formula	symmetry	system	theory	lowest optical phonon at the zone centre (negative if imaginary) [cm⁻¹]
rhombohedral Cd3HgSb4As4	No. 160	+3% biaxial strain in the (0001) plane	r2SCAN meta-GGA	34.43